DFT (r2SCAN) predicts that Ba3NiS5 (barium nickel sulfide) in I4/mcm, no. 140 has a calculated bandgap of 0.00 eV.
DFT (PBE) predicts that orthorhombic potassium calcium fluoride in Pnma, no. 62 has a mean atomic volume of 17.3 A^3/atom.
DFT (r2SCAN) predicts that antiperovskite Mn3IrN in Pm-3m, no. 221 has an E_form of -0.51 eV atom⁻¹.
hybrid DFT (HSE06) gives K2TiWO6 (potassium titanium tungsten oxide) in P4mm, no. 99 an E_form of -2.45 eV atom⁻¹.
r2SCAN+rVV10 gives SrCoS2 (strontium cobalt sulfide) in Cmcm, no. 63 a total magnetic moment per atom of 0.00 μB per atom.
DFT (r2SCAN) predicts that KSr2ScSe4 (potassium strontium scandium selenide) in Cmmm, no. 65 has a mass per unit volume of 4.17 g/cm^3 and an E_coh per atom of 4.42 eV atom⁻¹.
r2SCAN+rVV10 predicts that tin(II) bromide in Pnma, no. 62 has an E_form of -0.83 eV atom⁻¹. When it is measured, the formation enthalpy is -61.4 kcal/mol (298 K).
DFT (r2SCAN) predicts that Cu3MnFeS4 in I-42m has an E_form of -0.53 eV atom⁻¹.
r2SCAN+U+rVV10 gives Fe2F5 in C2/c a total magnetic moment per atom of 0.00 μB per atom.
DFT (PBE) gives Y3Pt4Ga4 intermetallic in Immm, no. 71 an E_form of -1.03 eV atom⁻¹.
r2SCAN linear response, mean field predicts that Ni2PdO3 in P-3m1 has a linear-response MFA antiferromagnetic transition temperature T_N of 789 K.
r2SCAN+U+rVV10 predicts that vanadium tetrafluoride in Pmna, no. 53 has a maximum altermagnetic spin splitting of 0.01 eV, a mean altermagnetic band splitting of 0.002 eV and an energy by which the lowest altermagnetic ordering is favored over its best non-AM competitor of 0.0 meV per magnetic atom.